Simulation summary

* amorphous W45Si30C25, melt-quenched: r2SCAN on PBEsol geometries (remark: some light atoms bonded to each other; not fully relaxed; a learned potential made the glass) rough share of the projected density of states at the Fermi level (on W) 87 %, rough share of the projected density of states at the Fermi level (on Si) 7 %, rough share of the projected density of states at the Fermi level (on C) 6 %
* Si(100)-(2×1) with the dangling bond of every dimer atom saturated by one Cl, surface Si atom (bonded to Cl and 2 Si, and to C of the adsorbate; 1.9 Å below the adsorbate-free surface's top heavy atom; one of 2 alike) beside reacted CH2 (inserted into a surface Si-Si bond), adsorbed at an areal density of 0.85/nm²: r2SCAN ΔSCF on r2SCAN+rVV10 geometries (remark: other products may be lower) core-level Si 2p3/2 binding energy (from the vacuum level of the adsorbate-free surface, calibrated to one measured line) 105.91 eV, core-level Si 2p3/2 binding-energy shift (relative to the substrate's own line) 0.98 eV, initial-state part of the Si 2p3/2 shift (relative to the substrate's own line) 0.51 eV, final-state (screening) part of the Si 2p3/2 shift (relative to the substrate's own line) 0.47 eV
* baddeleyite-type HfO₂, nitrogen substituting for oxygen next to tantalum substituting for hafnium, charge -1, spin 1/2, on the O site with 4 Hf at a mean 2.20 Å, about C1 symmetry, nucleus: Hf with 6 O at 2.06 to 2.26 Å and 1 N at 2.11 Å, 3.48 Å from the atom with the most spin: PBEsol on HSE06 geometries net spin on the atom (in its Voronoi cell) 0.018 electrons
* amorphous InGaZnO₄ surface with 6.9 OH groups per nm², band of the O-H stretch of hydrogen-bonded OH bonded to Ga (one mode per cell) at the reacting site after the step O-H* + Si(OEt)4 → O-Si(OEt)3* + EtOH, supercell cross-section 1.2 nm²: rev-vdW-DF2 (remark: such values missed their lab check in r2SCAN+rVV10; one small patch, and a learned potential made the glass; the product may have lower forms) harmonic wavenumber 3482 cm-1
* F-for-O substitution in amorphous In-Ga oxide with 1 In to every 5 Ga, site: O, original coordination: 4 Ga (1.89, 1.93, 2.06, 2.28 Å): HSE06 (relaxed in HSE06) (remark: a learned potential made the glass; not checked against measurements; one site in one model; includes a lasting rearrangement of the glass) Fermi level, counted upwards from the conduction band minimum, at which the ion takes two electrons and parts into a neutral O vacancy and a distant ion (charge +1) 0.57 eV
* reaction Ru(CH3)Cp(CO)2* → Ru(cyclo[CCHCHCHCH])(CH3)(CO)2* + H* on Ru(0001) precovered with 10.1 O per nm², cell cross-section 1.59 nm^2: harmonic transition-state theory on optB88-vdW//rev-vdW-DF2 (remark: the same calculation in rev-vdW-DF2 missed its lab check on clean surfaces' barriers; any barrier to entering the layer is left out; may be too fast, as any rise to the separated fragments isn't counted) log10 of the reaction probability per collision from the gas (300 °C, if the layer doesn't block it) -4.0
* NH2 adsorbed on Mo(110) precovered with 1.1 PhMe per nm², cell cross-section 1.75 nm^2: optB88-vdW//rev-vdW-DF2 (remark: the same calculation in rev-vdW-DF2 missed its lab check on clean surfaces; the clean surface's cell may differ in width) change in adsorption energy from the clean surface (positive if weaker) 0.07 eV
* a-GaZnO (Ga:Zn = 2:1), Zn atom (bonded to 4 O; 3.09 Å from the defect) at interstitial H (charge +1; as a hydroxyl; nearest metals Ga at 2.3 Å, Zn at 2.6 Å, Zn at 2.6 Å, Ga at 3.1 Å and Zn at 3.1 Å): LAK on r2SCAN geometries (remark: such values missed their lab check; a learned potential made the glass) quadrupole coupling C_Q of ⁶⁷Zn -23.7 MHz
* clean (110) surface of tungsten, one impact of a neutral 50 eV Ar atom, incidence along the surface normal, lateral distance 1.57 Å to one W at the top and 1.69 Å to another W at the top, slab temperature 0 K: RPBE molecular dynamics (remark: not checked against measurements; one trajectory, not a mean) number of the slab's bonds left broken 0.00
* tetragonal (P42/nmc) HfO2 with Y on 9.38% of the cation sites and P on 9.38% of the cation sites, stress-free, one quasi-random Hf26Y3P3O64 cell: DFT (r2SCAN) (remark: the same calculation in r2SCAN+rVV10 missed its lab check; the tetragonal cell is distorted, and is tetragonal only on average) energy relative to the monoclinic phase -48.6 meV per formula unit
* pristine GaN(101̄0), C atom (in C3H7O; bonded to 3 H and C; C-C 1.52 Å) of reacted iPrOH (split into C3H7O (on Ga) and H (on N)), adsorbed at an areal density of 1.01/nm²: r2SCAN+rVV10 (remark: other products may be lower) bond length C-H 1.09 Å, height above the adsorbate-free surface's top heavy atom 4.0 Å
* aqueous [WO(C2O4)(OH)(H2O)2], distorted octahedral, doublet, ligand bound by 2 carboxyl O; ligand, in any protonation state: oxalate: B3LYP-D4/C-PCM with no outer waters O-H bond length of the most positive H 0.974 Å, zero-point energy 242.5 kJ/mol, coordination number of W 6
* HCl + Ti(OH)₃(OTiF₂(OH)) → TiF₂Cl(OH) + Ti(OH)₄ (in water), undissociated solutes at 1 mol L⁻¹ in pure water, no explicit solvent molecules: PBE0-D3(BJ)/SMD//B3LYP-D4 (remark: checked against only a few measurements) Gibbs energy of reaction at 25 °C -2.9 kJ/mol
* aqueous conversion of [Cr(C4H3O6)(H2O)3] (octahedral, quartet, ligand bound by 1 alcohol O and 2 carboxyl O, protonated at alcohol O) to [Cr(C4H4O6)(OH)(H2O)3] (octahedral, quartet, ligand bound by 1 alcohol O and 1 carboxyl O, protonated at alcohol O and carboxyl O), balanced by liquid water; ligand, in any protonation state: L-tartrate: PBE0-D3(BJ)/SMD//B3LYP-D4 with no outer waters (remark: not checked against measurements) standard Gibbs energy change at 25 °C 35.1 kJ/mol
* elementary step CH₃* → CH₂* + H* on D0₂₃-type ZrAl₃(110) with Al termination: optB88-vdW//rev-vdW-DF2 (remark: not checked against measurements) reaction energy (each species adsorbed separately) -0.19 eV
* luzonite Ga3AlAs4 in P-43m, Pd on Ga's site, an ordered alloy: hybrid DFT (HSE06) (remark: unreliable, as a larger cell changes the relaxation energy greatly) relaxation energy (electron capture at charge 0) 0.17 eV, mean phonon energy (electron capture at charge 0) 23 meV
* V_O close to the interface in GeO₂/Ge(001) model 2, 1.5 Å into the Ge from interface 1, total charge +1, reaction: Ge-H-Ge → Ge-Ge + H on a nearby anion: DFT (r2SCAN) (remark: one path at one site in one model; not checked against measurements) forward barrier 0.84 eV
* reaction RhCp(CO)2* → RhCp(CO)* + CO* on Rh(211) precovered with 7.9 O per nm², cell cross-section 1.78 nm^2: harmonic transition-state theory on RPBE//rev-vdW-DF2 (remark: the barrier may be too high, as the path starts above the reactants' lowest state; the layer rearranges into a higher form than its reference, and a lower one may exist; may be too fast, as any rise to the separated fragments isn't counted) log10 of the reaction probability per collision from the gas (300 °C, if the layer doesn't block it) -15.6
* S adsorbed on clean Ir(100), coverage 3.4 nm⁻², 1.18 nm^2 surface supercell: r2SCAN+rVV10 number of broken back bonds in the cell 0
* Si0.5Ge0.5(100)-(2×1), with one H on each dimer atom, then modified (added HCl: 1.6 per nm²), recoil ejection of H from the surface, kick along the outward normal to the H atom, which has 1 H-Ge bond to the surface and lies 0.49 Å below the highest atom, 1.22 nm² cell at 0 K: r2SCAN molecular dynamics (remark: not checked against measurements) outward kinetic energy left to the H once it has escaped (estimated after a recoil of 3.315 eV) 0.09 eV, outward kinetic energy left to the H once it has escaped (estimated after a recoil of 4.739 eV) 1.54 eV
* amorphous Y2Si2O7, reaction Si-O + HF → Si-F + H-O of one molecule with one Si-O bond, at one 1.65 Å bond picked for a low product, with the attacked Si bonded to 4 O, and the leaving O to 1 Si and 2 Y at angles of 92° and 122° to the bond: r2SCAN on r2SCAN+rVV10 geometries (remark: the same calculation in r2SCAN+rVV10 missed its lab check on reaction energies; a learned potential made the glass; other bonds change too; the search is unsure in glasses with a metal; the molecule falls apart with no barrier) reaction energy (from the free gas and the empty glass, negative if favourable) -1.29 eV
* the reaction Ni(CH3N(CH3)CH2C(CH3)O)(dmap)* → Ni(dmap)* + CH3N(CH3)CH2C(CH3)O* on Ni(111), dmap: 1-dimethylamino-2-propoxide: rev-vdW-DF2 (remark: this method puts whole depositions too far uphill) reaction energy (each species adsorbed separately) 0.13 eV
* CH₃OH* → CH₃* + OH* on the Si/Ti-terminated C54-TiSi₂(131) surface, indexed with a < b < c: harmonic transition-state theory on rev-vdW-DF2 (remark: this method missed its lab check on barriers) log10 of the forward rate constant in s⁻¹ (200 °C) 1.9, log10 of the forward rate constant in s⁻¹ (300 °C) 4.1, log10 of the forward rate constant in s⁻¹ (400 °C) 5.7, log10 of the backward rate constant in s⁻¹ (300 °C, per site at unit coverages) -8.0, log10 of the reaction probability per collision from the gas (300 °C) -0.9
* monoclinic ZrO2 in P21/c, Si on Zr's site next to Ti on Zr's site, charge +1, spin 1/2, about C1 symmetry, nucleus: Ti with 6 O at 1.81 to 2.29 Å, part of the defect, 4.85 Å from the atom with the most spin: hybrid DFT (HSE06) (remark: transition-metal guests' couplings missed their lab check; a lower, rearranged state exists) isotropic ⁴⁷Ti hyperfine coupling a 0.09 MHz, axial ⁴⁷Ti hyperfine coupling b (A∥ = a + 2b) -0.07 MHz